crystal, space group, functional, remark, electron band mass [m_e]
BeAg2TiSe4, I-4, DFT (PBEsol), -, 1.01
Ir4As4Se3S, R3, WC, -, 0.66
Ag2Bi2SeTe3, C2/m, HISS, -, 0.11
Cs4H3Br, Pmmm, DFT-LDA, doubtful, 0.58
CsPbAlCl6, P312, mBJ, doubtful, 2.06
Sn2GeSiO8, C2/m, DFT (r2SCAN), -, 0.26
Ba2SrIn2O6, C2/m, DFT (r2SCAN), -, 0.48
ordered Ca0.5Sr2.5As2, P-3m1, DFT (r2SCAN), -, 0.52